When the (111) surface of Hf2AlSi (Amm2) is calculated with the study of adsorption in BEEF-vdW (on RPBE's structures), the BEEF-vdW ensemble spread of the H* binding energy is 0.09 eV.
When the (-111) surface plane of SrLa17Sc6O36 (#1) is calculated with r2SCAN, the surface energy per unit area is 0.99 J m⁻².
We ran r2SCAN on an interstitial P atom (P_i) in zinc-blende CdS (#216) and found that its binding energy for single-P insertion is -2.80 eV, its volume change on inserting one P atom is 27.0 Å³ and its P-induced change in net cell magnetic moment (one atom added) is 1 μB.
We ran r2SCAN+rVV10 on TaFeSi (#62) and found that its E_surf for the lowest-energy termination of the most easily formed face is 2.94 J m⁻² and its Φ (lowest-energy face, lowest-energy termination) is 4.48 eV.
We ran r2SCAN on Lu3Co2Si3 (#63) and found that its site magnetic moment (max.) is 0.99 μB, its Js is 0.00 T, its abs((N_↑ − N_↓)/(N_↑ + N_↓)) at EF is 0.00 % and its energy change from FM to the most stable non-FM ordering is -5 meV per magnetic atom.
We ran optB86b-vdW on SbTeSe (#12) and found that its ρ is 6.04 g/cm³, its E_hull (compound itself excluded from the hull) is 66 meV atom⁻¹ and its Fermi-level density of states is 0.24 per eV per atom.
We ran r2SCAN on the (111) surface of Heusler Co2TiSn (Fm-3m) and found that its surface energy per unit area is 2.56 J m⁻².
We ran r2SCAN on the (100) surface of TmPtGa5 (P4/mmm) and found that its surface energy per unit area is 0.92 J m⁻².
When Sr2PtN2 (#139) is calculated with r2SCAN, the bulk modulus B0 is 78 GPa.
We ran PBEsol on Nb2RuB2 (#128) and found that its net spin moment is 0.00 μB per atom.
We ran r2SCAN on interstitial As in MgAl6O10 (Cm) and found that its binding energy for single-As insertion is -8.40 eV, its volume change on inserting one As atom is 19.0 Å³ and its As-induced change in net cell magnetic moment (one atom added) is 1 μB.
When CrTi2O5 (#15) is calculated with HSE06, the calculated E_gap is 1.57 eV.
We ran r2SCAN+rVV10 on the (130) surface plane of NaTlBi4 (#63) (remark: perhaps lowered by a distortion) and found that its surface energy per unit area is 0.38 J m⁻².
We ran RPBE on Zr10ReSb5 (#97) (remark: −2.86 eV on another face) and found that its DFT-RPBE adsorption energy E_ads of N is -2.34 eV.
We ran DD-RSH-CAM with spin-orbit coupling on Ca2Sn2As3P (#5) and found that its calculated DD-RSH-CAM direct–fundamental gap difference Eg,dir − Eg is 0.00 eV.
We ran r2SCAN+rVV10 on Ca2HfO4 (#55) and found that its enthalpy of formation is -3.60 eV per atom.
When the (211) surface plane of TaMoB (#127) is calculated with r2SCAN, the surface energy per unit area is 3.27 J m⁻².
We ran r2SCAN on RuBe16Sn8Ge7As32 (#81) and found that its calculated E_gap is 0.71 eV.
We ran r2SCAN on the (10-12) surface plane of ThHf2N3 (#164) and found that its electron work function is 2.32 eV.
We ran r2SCAN+U on GeVO4 (I41md) and found that its modulus of elasticity in shear is 142 GPa and its elastic modulus is 360 GPa.
We ran r2SCAN on MnW23N48 (#21) and found that its ρ is 5.57 g/cm³, its E_hull (compound itself excluded from the hull) is 214 meV atom⁻¹ and its cohesive energy of the solid is 6.04 eV per atom.
When Hf10Ga3Sb3 (#42) is calculated with r2SCAN, the net spin moment is 0.00 μB per atom.
We ran RPA on RPBE's orbitals, for r2SCAN+rVV10's lowest face on ScTaC (#59) and found that its RPA surface energy is 1.51 J m⁻².
We ran r2SCAN on the (001) surface of Ce3FeC3 (Cmcm) and found that its electron work function is 2.72 eV.
When Hg8Cd3FeTe12 (#1) is calculated with r2SCAN+rVV10, the modulus of elasticity in shear is 13 GPa and the elastic modulus is 35 GPa.
When the (011) surface plane of CaPtCu (#74) is calculated with PBEsol, the surface energy per unit area is 1.35 J m⁻².
When Ba2LuBiO6 (R-3) is calculated with G0W0 with spin-orbit coupling, the calculated E_gap is 3.52 eV.
When the (100) surface plane of β-CsBiS2 (#14) is calculated with r2SCAN+rVV10 (remark: about 0.3 eV less on a face of like energy), the electron affinity at the semilocal level is 2.28 eV and the semi-local DFT ionization potential (IP) is 4.21 eV.
We ran HSE06 on Ruddlesden-Popper SrLa2Al2O7 and found that its calculated smallest valence-to-conduction band separation at the same k-point is 4.68 eV and its calculated E_gap with SO coupling is 4.40 eV.
When the (0001) surface plane of Ni15Si24Bi (#156) (ISPIN = 1) is calculated with r2SCAN, the surface energy per unit area is 0.92 J m⁻².
When Zr2TiO6 (Pbcn) is calculated with r2SCAN+rVV10, the calculated E_gap is 3.79 eV.
When CrPt8 (#139) is calculated with r2SCAN, the net spin moment is 0.25 μB per atom.